Relaxed structures from a DFT study of a C vacancy near the interface of SiO2 on 4H-SiC(1-100)

They can include metastable forms and reference structures, such as a clean host or a free molecule. Learned potentials proposed many of the starting structures, and made any amorphous part.

A periodic cell (C79H4O69Si112, charge -2), relaxed in r2SCAN:
264
Lattice="12.3112 0 0 0 10.0772 0 -0.1149 0.7693 25.09" pbc="T T T"
C 4.609 7.19 0.148
Si 7.625 5.164 0.183
Si 4.53 5.275 0.174
C 7.764 7.069 0.202
C 1.492 7.18 0.235
H 3.038 10.027 0.175
Si 1.479 5.289 0.316
Si 10.749 5.139 0.355
C 10.745 7.032 0.373
C 6.076 4.573 1.046
Si 6.095 2.688 1.141
Si 3.028 2.778 1.124
C 9.151 4.537 1.127
Si 3.059 7.759 1.134
Si 6.165 7.769 1.058
Si 12.296 2.647 1.164
Si 9.182 2.693 1.233
C 12.301 4.533 1.174
C 3.036 4.673 1.181
Si 9.215 7.754 1.203
Si 12.283 7.756 1.19
C 3.045 9.627 1.197
C 9.192 9.65 1.181
C 12.236 9.635 1.193
C 6.168 9.652 1.159
Si 1.502 0.19 2.05
Si 4.593 0.199 2.031
C 1.531 2.083 2.029
C 4.551 2.098 2.003
Si 7.663 0.186 2.098
Si 10.724 0.182 2.103
C 7.628 2.083 2.069
C 10.742 2.077 2.07
C 6.148 7.112 2.849
Si 6.108 5.212 2.881
Si 9.177 5.207 2.925
C 3.056 7.133 2.915
C 9.207 7.104 2.947
C 12.288 7.097 2.942
Si 3.046 5.245 2.954
Si 12.284 5.196 2.957
Si 1.516 2.7 3.826
Si 4.568 2.703 3.811
Si 7.639 2.7 3.84
Si 10.739 2.698 3.841
C 1.513 4.591 3.84
C 4.584 4.595 3.805
C 7.638 4.588 3.801
C 10.726 4.586 3.814
Si 1.516 7.742 3.834
Si 4.603 7.746 3.793
Si 7.661 7.73 3.82
Si 10.748 7.727 3.845
C 1.503 9.63 3.82
C 4.596 9.634 3.804
C 7.664 9.618 3.845
C 10.736 9.617 3.851
Si 3.05 0.178 4.714
Si 6.12 0.18 4.724
Si 9.2 0.177 4.738
Si 12.283 0.18 4.731
C 3.046 2.074 4.704
C 6.101 2.074 4.707
C 9.19 2.074 4.704
C 12.281 2.077 4.704
Si 1.507 5.217 5.629
Si 4.583 5.217 5.599
Si 7.647 5.217 5.599
Si 10.734 5.218 5.607
C 1.514 7.113 5.606
C 4.598 7.114 5.57
C 7.662 7.11 5.586
C 10.746 7.11 5.607
Si 3.039 2.693 6.499
Si 6.097 2.691 6.503
Si 9.192 2.7 6.486
Si 12.277 2.7 6.494
C 3.05 4.586 6.499
C 6.109 4.58 6.475
C 9.194 4.589 6.475
C 12.267 4.59 6.494
Si -0.028 7.737 6.513
Si 3.062 7.732 6.499
Si 6.13 7.735 6.489
Si 9.204 7.737 6.495
C -0.028 9.626 6.493
C 3.049 9.62 6.48
C 6.127 9.623 6.484
C 9.208 9.625 6.495
C 1.497 2.075 7.357
C 4.561 2.066 7.386
C 7.655 2.071 7.356
C 10.728 2.086 7.356
Si 4.584 10.249 7.385
Si 1.513 10.26 7.392
Si 7.668 10.255 7.383
Si 10.748 10.266 7.392
C 6.145 7.098 8.247
Si 3.05 5.203 8.31
Si 6.102 5.202 8.265
Si 9.199 5.223 8.268
Si 12.268 5.217 8.296
C -0.032 7.112 8.282
C 3.07 7.101 8.27
C 9.209 7.115 8.259
Si 7.645 2.695 9.141
C 7.649 4.583 9.1
C 4.604 9.595 9.131
C 7.686 9.622 9.144
Si 1.499 2.676 9.169
Si 4.515 2.673 9.207
Si 10.728 2.712 9.151
C 1.488 4.576 9.157
C 4.592 4.564 9.193
C 10.717 4.608 9.194
Si 1.524 7.739 9.165
Si 4.627 7.71 9.171
Si 7.678 7.737 9.159
Si 10.736 7.753 9.177
C 1.512 9.617 9.151
C 10.758 9.634 9.154
C 6.106 2.05 9.973
C 9.193 2.079 10.011
C 12.24 2.09 9.993
Si 6.132 10.247 10.014
Si 9.228 10.274 10.042
C 2.974 2.021 10.066
Si 3.069 10.227 10.051
Si -0.015 10.281 10.066
Si 1.512 5.227 10.944
Si 7.645 5.216 10.858
C 1.544 7.122 10.921
C 4.698 7.051 10.936
C 7.707 7.119 10.937
Si 4.61 5.145 11.033
Si 10.718 5.29 11.009
C 10.728 7.177 10.973
Si 6.068 2.627 11.743
Si 9.28 2.689 11.791
Si 0.103 2.84 11.755
C 3.004 4.562 11.796
C 9.14 4.566 11.764
Si 3.149 7.653 11.781
Si 0.012 7.783 11.794
Si 6.195 7.773 11.831
C 3.166 9.474 11.773
C 6.188 9.64 11.768
C 9.267 9.707 11.831
C 6.22 4.515 11.874
C 12.238 4.728 11.896
Si 9.209 7.831 11.86
C 0.035 9.638 11.853
Si 2.456 2.515 12.017
C 4.606 2.014 12.637
C 7.677 2.111 12.631
Si 1.709 10.296 12.575
C 10.872 2.112 12.657
Si 4.639 10.252 12.673
Si 7.69 10.327 12.668
Si 10.845 10.322 12.751
O 8.717 4.955 13.137
O 3.298 6.929 13.257
O -0.051 7.136 13.305
Si 7.183 4.429 13.521
Si 3.008 5.322 13.463
O 6.43 7.46 13.466
O 9.023 7.567 13.499
Si 0.109 5.531 13.59
H 10.825 2.513 13.678
O 2.329 2.711 13.772
O 7.389 2.825 13.893
H 4.654 9.678 14.042
Si 3.914 2.822 14.079
O 1.572 5.283 14.229
O 7.649 9.709 14.188
O 1.746 9.823 14.168
O 4.13 4.473 14.319
Si 7.697 8.082 14.316
O 10.841 9.874 14.344
O 11.389 5.127 14.785
O 6.745 5.103 14.902
O 4.254 2.129 15.5
Si 1.796 9.091 15.585
O 2.826 7.83 15.706
O 7.703 7.81 15.923
O 0.282 8.584 15.928
Si 11.223 9.45 15.853
Si 11.327 4.718 16.335
O 11.016 3.129 16.449
Si 6.114 5.208 16.374
O 5.107 6.485 16.413
O 10.005 8.7 16.593
O 2.298 10.17 16.715
O 11.522 0.646 16.797
Si 4.013 7.598 16.784
Si 4.194 2.9 16.901
O 5.469 3.865 17.006
O 2.941 3.917 17.07
O 0.421 4.972 17.149
O 10.097 5.472 17.053
O 4.646 9.094 17.097
Si 8.552 8.372 17.214
O 7.379 5.345 17.342
Si 11.701 2.067 17.453
O 0.933 2.466 17.718
Si 3.591 10.219 17.693
Si 1.526 3.974 17.813
O 4.154 1.645 17.949
O 7.807 9.659 17.941
Si 8.798 5.574 18.008
O 3.278 7.15 18.175
O 8.728 7.186 18.351
O 11.032 2.164 18.922
O 8.916 4.397 19.15
O 3.178 9.64 19.165
O 1.816 4.371 19.359
Si 3.338 8.06 19.511
Si 8.028 10.225 19.473
O 9.6 9.824 19.624
O 7.897 1.811 19.762
O 4.812 7.816 20.132
Si 8.569 3.274 20.298
O 11.703 8.188 20.338
O 2.092 7.634 20.434
Si 11.284 2.185 20.518
O 7.02 9.339 20.453
Si 10.681 9.401 20.741
Si 1.213 4.364 20.852
O 11.544 0.669 21.046
O 0.202 3.11 21.002
O 0.398 5.763 21.05
Si 0.626 7.37 21.049
Si 6.109 8.094 21.047
O 9.907 2.81 21.095
O 6.931 6.697 21.224
O 7.78 4.198 21.42
O 2.437 4.16 21.933
O 9.689 8.99 21.943
Si 7.797 5.665 22.147
O 9.241 6.441 22.331
O 5.495 8.358 22.517
O 0.631 7.912 22.559
Si 9.382 7.901 23.064
O 2.938 8.969 23.113
Si 2.738 4.512 23.486
Si 1.408 8.793 23.648
Si 4.477 8.929 23.613
O 4.09 5.422 23.747
O 7.312 5.482 23.698
O 0.768 10.307 23.685
O 4.964 10.497 23.737
O 7.644 0.897 23.859
O 10.492 0.869 23.892
O 1.452 5.424 23.901
O 8.005 8.245 23.898
H 10.687 5.497 24.033
O 10.66 8.122 24.043
Si 11.981 1.035 24.571
Si 6.17 1.115 24.561
Si 9.067 1.202 24.608
O 2.856 3.263 24.558
O 5.957 2.725 24.744
O -0.095 2.655 24.766
O 9.073 2.825 24.816

A periodic cell (C79H4O69Si112, charge -1, net moment 1 μB), relaxed in r2SCAN:
264
Lattice="12.3112 0 0 0 10.0772 0 -0.1149 0.7693 25.09" pbc="T T T"
Si 7.627 5.166 0.184
Si 4.533 5.278 0.172
C 7.766 7.071 0.203
C 1.494 7.182 0.235
C 4.611 7.192 0.15
H 3.04 10.03 0.174
Si 1.483 5.291 0.313
Si 10.752 5.142 0.353
C 10.747 7.035 0.373
C 6.079 4.576 1.048
Si 6.098 2.691 1.139
Si 3.031 2.781 1.122
C 9.154 4.54 1.128
Si 3.061 7.762 1.131
Si 6.167 7.772 1.056
Si 12.299 2.649 1.161
Si 9.185 2.696 1.23
C 12.304 4.535 1.173
C 3.039 4.676 1.181
Si 9.217 7.757 1.201
Si 12.286 7.759 1.187
C 3.047 9.63 1.197
C 12.238 9.638 1.193
C 6.17 9.655 1.159
C 9.195 9.653 1.18
Si 1.504 0.193 2.045
Si 4.596 0.203 2.026
C 1.533 2.086 2.029
C 4.555 2.101 2.004
Si 7.665 0.189 2.094
Si 10.727 0.185 2.099
C 7.631 2.086 2.07
C 10.746 2.08 2.07
Si 3.049 5.248 2.95
Si 6.112 5.216 2.878
Si 9.181 5.21 2.921
C 3.058 7.137 2.916
C 6.151 7.115 2.851
C 9.209 7.107 2.948
C 12.29 7.101 2.943
Si 12.287 5.199 2.952
Si 1.519 2.704 3.821
Si 4.572 2.708 3.805
Si 7.645 2.704 3.836
Si 10.744 2.701 3.837
C 1.516 4.595 3.84
C 4.588 4.599 3.805
C 7.643 4.592 3.802
C 10.73 4.589 3.815
Si 1.518 7.746 3.829
Si 7.664 7.734 3.816
Si 10.751 7.73 3.841
Si 4.606 7.751 3.788
C 1.505 9.634 3.821
C 4.598 9.639 3.804
C 7.667 9.622 3.846
C 10.738 9.62 3.852
Si 3.052 0.182 4.707
Si 6.122 0.185 4.719
Si 9.202 0.18 4.735
Si 12.284 0.183 4.726
C 3.049 2.079 4.703
C 6.106 2.079 4.706
C 9.196 2.077 4.706
C 12.286 2.08 4.706
Si 1.51 5.222 5.623
Si 4.588 5.223 5.592
Si 7.653 5.222 5.594
Si 10.738 5.222 5.601
C 1.516 7.118 5.607
C 4.6 7.12 5.571
C 7.664 7.115 5.589
C 10.748 7.113 5.608
Si -0.031 2.703 6.489
Si 3.044 2.701 6.487
Si 6.107 2.699 6.492
Si 9.2 2.702 6.482
C 3.055 4.593 6.498
C 6.115 4.587 6.475
C 9.201 4.592 6.477
C 12.271 4.593 6.495
Si -0.027 7.74 6.507
Si 3.063 7.738 6.491
Si 6.131 7.742 6.485
Si 9.206 7.74 6.493
C -0.028 9.629 6.494
C 3.05 9.626 6.48
C 6.127 9.63 6.486
C 9.209 9.627 6.497
C 1.505 2.078 7.357
C 4.568 2.076 7.377
C 7.662 2.076 7.353
C 10.736 2.085 7.365
Si 1.512 10.262 7.383
Si 4.584 10.258 7.378
Si 7.67 10.26 7.378
Si 10.748 10.264 7.389
Si 3.055 5.215 8.298
Si 6.113 5.213 8.255
Si 9.207 5.225 8.264
Si 12.27 5.22 8.289
C -0.032 7.115 8.285
C 3.069 7.111 8.271
C 6.143 7.11 8.251
C 9.21 7.116 8.263
Si 1.501 2.685 9.148
Si 7.66 2.702 9.129
C 7.657 4.59 9.1
C 4.594 9.613 9.136
C 7.683 9.627 9.145
Si 4.541 2.691 9.176
Si 10.738 2.71 9.153
C 1.494 4.583 9.155
C 4.601 4.583 9.19
C 10.727 4.603 9.199
Si 1.523 7.743 9.157
Si 4.622 7.727 9.163
Si 7.678 7.742 9.157
Si 10.734 7.744 9.18
C 1.51 9.624 9.152
C 10.753 9.628 9.159
C 6.116 2.062 9.959
C 9.2 2.077 10.014
C 12.261 2.081 10.004
Si 3.057 10.246 10.04
Si 6.131 10.258 10.007
Si 9.223 10.272 10.043
C 2.997 2.048 10.054
Si -0.024 10.268 10.059
Si 1.507 5.237 10.93
Si 7.659 5.225 10.853
C 1.536 7.13 10.923
C 4.678 7.092 10.944
C 7.697 7.127 10.94
Si 4.633 5.186 11.015
Si 10.733 5.258 11.014
C 10.721 7.15 10.983
Si 6.091 2.658 11.711
Si 9.28 2.684 11.792
Si 0.134 2.754 11.774
C 3.023 4.595 11.784
C 9.146 4.559 11.771
Si 3.124 7.689 11.787
Si -0.009 7.752 11.798
Si 6.186 7.792 11.837
C 3.111 9.547 11.796
C 6.162 9.662 11.771
C 9.245 9.698 11.833
Si 2.7 2.666 11.929
C 6.228 4.538 11.866
C -0.038 4.67 11.906
Si 9.196 7.819 11.87
C -0.011 9.608 11.856
C 4.582 2.073 12.579
C 7.665 2.116 12.63
Si 1.59 10.237 12.631
C 10.869 2.088 12.666
Si 4.618 10.289 12.665
Si 7.674 10.329 12.671
Si 10.804 10.299 12.766
O 8.726 4.945 13.144
O 3.275 6.948 13.256
O -0.043 7.099 13.305
Si 7.185 4.441 13.522
Si 3.011 5.343 13.471
O 6.408 7.48 13.469
O 9 7.564 13.507
Si 0.113 5.495 13.601
H 10.83 2.497 13.684
O 2.37 2.632 13.675
O 7.355 2.83 13.886
Si 3.931 2.822 14.092
H 4.636 9.777 14.055
O 1.582 5.243 14.23
O 7.634 9.717 14.19
O 1.7 9.788 14.2
O 4.113 4.47 14.319
Si 7.679 8.088 14.33
O 10.829 9.84 14.349
O 11.392 5.096 14.787
O 6.723 5.113 14.891
O 4.261 2.118 15.495
Si 1.768 9.055 15.63
O 2.807 7.803 15.721
O 7.679 7.816 15.931
Si 11.201 9.433 15.871
O 0.254 8.55 15.953
Si 11.324 4.706 16.349
Si 6.115 5.202 16.379
O 5.095 6.468 16.416
O 11.006 3.12 16.46
O 9.978 8.698 16.605
O 2.284 10.151 16.729
O 11.524 0.641 16.783
Si 4.004 7.58 16.8
Si 4.195 2.886 16.91
O 5.47 3.85 16.994
O 2.937 3.895 17.059
O 0.426 4.961 17.144
O 10.101 5.476 17.058
O 4.633 9.08 17.089
Si 8.528 8.368 17.232
O 7.391 5.328 17.325
Si 11.695 2.056 17.461
O 0.93 2.455 17.714
Si 3.585 10.199 17.705
Si 1.526 3.96 17.818
O 4.153 1.626 17.942
Si 8.8 5.565 18.015
O 7.788 9.655 17.954
O 3.274 7.137 18.19
O 8.709 7.176 18.357
O 11.029 2.146 18.927
O 8.916 4.388 19.151
O 3.179 9.625 19.174
O 1.822 4.36 19.358
Si 3.339 8.046 19.53
Si 8.025 10.222 19.488
O 9.598 9.813 19.621
O 7.898 1.806 19.772
O 4.817 7.808 20.136
Si 8.571 3.268 20.307
O 11.701 8.177 20.339
O 2.091 7.624 20.447
Si 11.286 2.175 20.524
O 7.02 9.335 20.466
Si 10.68 9.392 20.741
Si 1.216 4.356 20.854
O 11.544 0.659 21.049
O 0.209 3.098 20.997
O 0.398 5.752 21.048
O 9.912 2.807 21.099
Si 0.621 7.36 21.055
Si 6.113 8.087 21.057
O 6.935 6.691 21.227
O 7.785 4.194 21.425
O 2.442 4.156 21.933
O 9.685 8.988 21.942
Si 7.801 5.662 22.151
O 9.243 6.438 22.338
O 5.495 8.35 22.524
O 0.627 7.905 22.564
Si 9.382 7.9 23.066
O 2.938 8.967 23.112
Si 2.743 4.511 23.485
Si 1.408 8.793 23.645
Si 4.477 8.93 23.613
O 4.095 5.422 23.748
O 7.313 5.48 23.702
O 0.769 10.306 23.684
O 4.965 10.497 23.737
O 7.646 0.899 23.858
O 10.494 0.871 23.891
O 1.457 5.423 23.9
O 8.005 8.246 23.901
H 10.691 5.496 24.031
O 10.659 8.126 24.044
Si 11.984 1.037 24.568
Si 6.171 1.117 24.558
Si 9.069 1.205 24.605
O 2.86 3.263 24.559
O 5.96 2.727 24.745
O -0.091 2.656 24.766
O 9.076 2.827 24.816

A periodic cell (C79H4O69Si112, charge -1, net moment 1 μB), relaxed in r2SCAN:
264
Lattice="12.3112 0 0 0 10.0772 0 -0.1149 0.7693 25.09" pbc="T T T"
Si 7.628 5.17 0.185
Si 4.533 5.282 0.171
C 7.765 7.075 0.201
C 1.494 7.185 0.238
C 4.607 7.196 0.158
H 3.039 10.033 0.171
Si 10.754 5.148 0.348
Si 1.484 5.295 0.309
C 10.746 7.04 0.371
C 6.079 4.582 1.047
Si 6.101 2.697 1.132
Si 3.032 2.787 1.117
C 9.157 4.546 1.123
Si 3.059 7.767 1.134
Si 6.166 7.778 1.056
Si 9.189 2.701 1.22
Si 12.3 2.654 1.152
C -0.006 4.54 1.168
C 3.039 4.681 1.179
Si 9.217 7.763 1.198
Si 12.285 7.764 1.184
C 3.047 9.635 1.195
C 12.239 9.643 1.188
C 6.171 9.661 1.157
C 9.196 9.659 1.175
Si 1.503 0.2 2.042
Si 4.596 0.209 2.023
C 1.533 2.093 2.022
C 4.556 2.108 1.997
Si 7.668 0.196 2.09
Si 10.728 0.191 2.094
C 7.637 2.092 2.06
C 10.747 2.086 2.062
Si 6.114 5.224 2.874
Si 9.184 5.219 2.915
Si 12.287 5.207 2.946
Si 3.049 5.256 2.946
C 3.057 7.145 2.918
C 6.153 7.124 2.851
C 9.211 7.115 2.946
C 12.29 7.108 2.941
Si 1.517 2.713 3.812
Si 4.576 2.717 3.795
Si 7.655 2.713 3.824
Si 10.745 2.709 3.829
C 1.515 4.603 3.835
C 4.59 4.608 3.8
C 7.648 4.602 3.796
C 10.731 4.598 3.809
Si 7.667 7.743 3.815
Si 10.752 7.739 3.839
Si 1.517 7.754 3.828
Si 4.606 7.76 3.787
C 1.504 9.642 3.818
C 4.598 9.649 3.801
C 7.671 9.631 3.844
C 10.74 9.628 3.849
Si 3.051 0.193 4.702
Si 6.126 0.195 4.712
Si 9.207 0.189 4.734
Si 12.284 0.192 4.725
C 3.049 2.089 4.689
C 6.116 2.089 4.684
C 9.202 2.086 4.705
C 12.284 2.089 4.698
Si 1.508 5.234 5.616
Si 4.591 5.236 5.584
Si 7.661 5.235 5.586
Si 10.739 5.233 5.595
C 1.514 7.129 5.607
C 4.6 7.133 5.571
C 7.668 7.127 5.589
C 10.75 7.124 5.607
Si 3.046 2.715 6.466
Si 6.126 2.714 6.46
Si 9.211 2.713 6.484
Si 12.276 2.713 6.478
C 3.054 4.607 6.487
C 6.123 4.603 6.46
C 9.206 4.603 6.474
C 12.269 4.604 6.49
Si -0.028 7.751 6.511
Si 3.06 7.753 6.49
Si 6.133 7.756 6.482
Si 9.211 7.751 6.495
C -0.028 9.638 6.497
C 3.048 9.641 6.477
C 6.13 9.643 6.482
C 9.216 9.639 6.499
C 1.501 2.09 7.334
C 4.59 2.093 7.319
C 7.668 2.089 7.344
C 10.746 2.094 7.379
Si 1.508 10.272 7.385
Si 4.585 10.275 7.365
Si 7.676 10.273 7.373
Si 10.754 10.272 7.404
Si 6.122 5.238 8.236
Si 3.054 5.237 8.283
Si 9.212 5.236 8.263
Si 12.263 5.235 8.283
C -0.034 7.128 8.291
C 3.062 7.13 8.273
C 6.14 7.131 8.25
C 9.215 7.128 8.267
Si 1.486 2.703 9.109
Si 4.587 2.72 9.086
Si 7.671 2.716 9.119
C 1.49 4.601 9.139
C 7.66 4.605 9.09
C 4.586 9.636 9.131
C 7.687 9.643 9.139
Si 10.757 2.715 9.177
C 4.609 4.614 9.161
C 10.727 4.61 9.203
Si 1.516 7.759 9.172
Si 4.613 7.755 9.16
Si 7.679 7.758 9.154
Si 10.736 7.754 9.198
C 1.505 9.637 9.162
C 10.761 9.639 9.18
C 3.047 2.066 9.89
C 6.116 2.08 9.934
C -0.017 2.087 10.039
C 9.203 2.088 10.017
Si 3.045 10.256 10.043
Si 6.133 10.276 9.986
Si -0.013 10.271 10.112
Si 9.226 10.281 10.053
Si 7.655 5.242 10.842
Si 1.477 5.255 10.916
C 1.517 7.148 10.949
C 7.686 7.14 10.934
Si 10.735 5.246 11.025
Si 4.645 5.252 10.979
C 4.648 7.155 10.952
C 10.725 7.153 11.005
Si 2.934 2.776 11.589
Si 6.056 2.687 11.682
C 3.046 4.642 11.707
C 6.155 9.683 11.745
Si 9.244 2.689 11.8
C 6.204 4.56 11.832
C 9.123 4.567 11.781
Si 3.08 7.726 11.844
Si -0.013 7.803 11.845
Si 6.175 7.818 11.82
C 3.04 9.641 11.845
C 9.23 9.7 11.842
Si 0.165 2.649 11.868
C -0.028 4.609 11.906
Si 9.185 7.824 11.877
C 0.007 9.664 11.92
C 4.504 2.088 12.505
C 7.609 2.123 12.606
Si 4.603 10.295 12.609
C 10.791 2.087 12.689
Si 7.656 10.34 12.661
Si 10.787 10.3 12.8
Si 1.62 10.423 12.937
O 8.67 4.955 13.154
O 3.259 6.859 13.269
O 12.219 7.065 13.316
Si 2.946 5.249 13.441
Si 7.122 4.435 13.491
O 6.372 7.506 13.452
O 8.964 7.569 13.513
Si 0.046 5.463 13.583
H 10.77 2.518 13.699
O 7.302 2.831 13.865
O 2.339 1.607 13.96
H 4.672 9.863 14.025
Si 3.731 2.48 14.099
O 1.51 5.14 14.175
O 1.607 9.316 14.159
O 7.606 9.734 14.183
O 3.775 4.14 14.306
Si 7.639 8.106 14.322
O 10.834 9.808 14.384
O 6.479 5.068 14.8
O 11.353 5.071 14.799
O 4.395 2 15.483
Si 1.707 8.828 15.673
O 2.727 7.562 15.841
O 7.597 7.813 15.917
Si 11.162 9.369 15.911
O 0.174 8.433 16.072
Si 11.372 4.661 16.359
Si 6.124 5.083 16.369
O 11.035 3.076 16.451
O 5.09 6.322 16.529
O 9.901 8.659 16.607
O 2.279 10.011 16.657
O 11.485 0.577 16.829
Si 4.264 2.757 16.896
Si 3.969 7.412 16.88
O 5.533 3.732 17.041
O 2.994 3.753 17.068
O 0.513 4.873 17.091
O 7.544 5.178 17.084
O 4.596 8.923 17.09
O 10.219 5.449 17.164
Si 8.452 8.327 17.228
Si 11.699 2.005 17.464
O 0.946 2.365 17.708
Si 3.559 10.075 17.66
Si 1.574 3.859 17.807
O 4.17 1.482 17.909
Si 8.821 5.499 17.974
O 7.738 9.611 17.98
O 3.281 6.998 18.296
O 8.607 7.097 18.316
O 11.034 2.154 18.927
O 8.849 4.349 19.14
O 3.116 9.541 19.134
O 1.827 4.288 19.349
Si 8.017 10.19 19.501
Si 3.329 7.992 19.572
O 9.594 9.778 19.605
O 7.891 1.773 19.788
O 4.817 7.825 20.17
Si 8.555 3.24 20.314
O 11.702 8.153 20.348
Si 11.284 2.163 20.525
O 2.1 7.598 20.519
O 7.032 9.315 20.505
Si 10.677 9.372 20.732
Si 1.221 4.326 20.846
O 0.208 3.075 21.015
O 0.398 5.723 21.032
O 11.537 10.719 21.035
O 9.908 2.796 21.095
Si 0.613 7.332 21.077
Si 6.116 8.073 21.087
O 6.925 6.669 21.238
O 7.784 4.173 21.439
O 2.446 4.15 21.93
O 9.682 8.979 21.936
Si 7.801 5.644 22.158
O 9.24 6.431 22.339
O 0.607 7.882 22.586
O 5.503 8.332 22.555
Si 9.378 7.896 23.063
O 2.934 8.96 23.112
Si 2.746 4.513 23.48
Si 1.402 8.786 23.645
Si 4.471 8.928 23.621
O 4.096 5.427 23.746
O 7.316 5.471 23.709
O 0.765 10.3 23.677
O 4.961 10.497 23.736
O 7.645 0.901 23.855
O 10.493 0.873 23.885
O 1.46 5.426 23.896
O 8.001 8.245 23.897
H 10.695 5.503 24.027
O 10.652 8.132 24.043
Si 11.984 1.038 24.561
Si 6.169 1.12 24.553
Si 9.069 1.209 24.598
O 2.862 3.267 24.556
O 5.96 2.731 24.739
O -0.09 2.658 24.758
O 9.08 2.832 24.806
